Computed values

Formula & System & Functional & Remark & Isotropic ¹³⁹La hyperfine coupling a [MHz] & Axial ¹³⁹La hyperfine coupling b (A∥ = a + 2b) [MHz] \\
\hline
hexagonal La2O3 & Zr_La–V_O center, charge -2, spin 3/2, on the O site with 4 La at a mean 2.39 Å, about C3v symmetry, nucleus: La with 7 O at 2.36 to 2.79 Å, 3.7 Å from the atom with the most spin & DD-PBE0 on HSE06 geometries & hardly checked against measurements for such a metal; the orbital term is left out, and may be large; the isotropic part lacks core polarization & 56.4 & 6.73 \\